Computed values

Experiment gives Ba2SnO4 (I4/mmm) a density of 6.4 g/cm³ (nanostructure, experimental, nanocrystalline powder, hydrostatic in toluene). We ran r²SCAN+rVV10 on K2NiF4-type barium orthostannate and found that its density ρ is 6.68 g/cm³, its formation energy with respect to competing phases is -28 meV/atom and its cohesive energy is 5.46 eV per atom.

When AgCu₄Lu (F-43m, cubic) is calculated with r2SCAN, the density ρ is 10.32 g/cm³, the formation energy with respect to competing phases is -49 meV/atom, the cohesive energy is 4.03 eV per atom and the DOS at the Fermi level is 0.56 per eV per atom.

When IrLuC (P4/mmm, tetragonal) is calculated with r²SCAN+rVV10, the density ρ is 13.65 g/cm³, the formation energy with respect to competing phases is 105 meV/atom, the cohesive energy is 7.20 eV per atom and the DOS at the Fermi level is 0.39 per eV per atom.

When Zr₅Hf (P-62m, hexagonal) is calculated with r2SCAN, the density ρ is 7.53 g/cm³, the formation energy with respect to competing phases is 27 meV/atom, the cohesive energy is 5.79 eV per atom and the DOS at the Fermi level is 0.75 per eV per atom.